DFT results

When Sc2InGaO6 (space group R3) (+1% biaxial strain in the (11-20) plane) is calculated with GGA-PBEsol (remark: doubtful), the hole effective mass m_h* harmonically averaged over directions is 1.809 m_e.
When Zr2GeSiO8 (space group P3) (-1.5% uniaxial strain along [11-20]) is calculated with GGA-PBEsol, the hole effective mass m_h* harmonically averaged over directions is 2.165 m_e, the total energy per atom referenced to zero strain is 0.906 meV per atom and the σ (uniaxial, tension positive) is -0.685 GPa.